DFT results

| Compound | Case | Method | Remark | Passivation energy E_pass vs. molecular O₂ (EF = Ev + Eg/2 of Si, exothermic if negative) [eV] | Passivation energy ΔE_pass with H₂O as precursor and H₂ as by-product (negative = exothermic), EF at midgap of Si [eV] |
|---|---|---|---|---|---|
| Si dangling bond (backed by two O and one Si) with added O near the interface of SiO2 on Si(001) (model 2) | z = 0.9 Å into amorphous SiO₂, with z = 0 at interface 1 | r²SCAN | one site in one model; the defect moves or rebonds away from this site; the site was built around H, so may be tight; a lower structure may be missing; the passivant also bonds to other atoms; not checked against measurements | -2.95 | -0.47 |